Simulation summary

| Compound | System | Theory | Remark | Lattice thermal conductivity at 300 K (with only the defect's mass change) [W/(m K)] |
|---|---|---|---|---|
| 4H-SiC | Co-on-C substitution (Co(C)), 4H polytype, quasi-cubic (k) C site, charge -1, Co relaxed off the site, like an interstitial beside a vacancy, no free-carrier scattering, 1e20 defects/cm³, averaged over directions | r2SCAN + T-matrix and Boltzmann transport | this method missed its lab check on dopants that give free carriers | 228 |